Ga4In3P3Sb4 (space group R3m, rhombohedral) was studied in r²SCAN, where its unit cell dimension a equals 4.262 Å, its lattice parameter c equals 73.73 Å, its density equals 5.168 g/cm3, its average nearest-neighbour interatomic distance equals 2.562 Å, its smallest first-neighbour distance of gallium equals 2.366 Å and its maximum first-shell bond length around gallium equals 2.661 Å.
Within r²SCAN, Al2ScYN4 (space group I-4m2, tetragonal) is found to have a theoretical minimum direct energy gap of 1.446 eV.
GaCo6Fe5 (space group Immm, orthorhombic) was studied in HSE06 (remark: doubtful: it includes the strain energy of another functional's geometry), where its enthalpy of formation equals -0.40 eV per atom.
Within PBEsol+DMFT, VMoTe4 (space group P-3m1, trigonal) (+2% (0001) biaxial strain) is found to have a maximum PM-phase persistent d-shell moment of 0.844 Bohr magnetons, a largest instantaneous d-shell magnetic moment of 2.035 Bohr magnetons and a quasiparticle mass enhancement of 1.827.